Simulation summary

CuNi3P10Sn in R3m by DFT (PBE) → average volume per atom 16.9 Å^3/atom